Computed values

| Compound | System | Theory | Remark | Stable charge with the Fermi level at the VBM of amorphous InGa3Zn2O8 [e] | Stable charge with the Fermi level at the CBM of amorphous InGa3Zn2O8 [e] |
|---|---|---|---|---|---|
| interstitial O near the interface of amorphous Al2O3 on amorphous InGa3Zn2O8 | 0.8 Å into the amorphous InGa3Zn2O8 from interface 1, bonded to 1 O + 1 Zn at charge +1, bonded to 1 Al + 1 Ga + 1 Zn at charge -2 | TASK | one site in one model; shallow levels aren't counted; includes a wider rearrangement of the stack; the defect moves or rebonds away from this site; its depth differs with its charge | 1 | -2 |